Computed values

* ZrTa2 (#194), (10-10) slab, slab thickness = 4.8 Å: MVS computed band gap 0.00 eV
* HfSnGe2O8 (#44), (010) slab, slab thickness = 9.9 Å: HISS computed band gap 4.49 eV
* HfNbSe2Te2 (#8): HSE06+D3(BJ) computed band gap 0.00 eV
* SrPt2CuGa (#119): HSE computed band gap 0.00 eV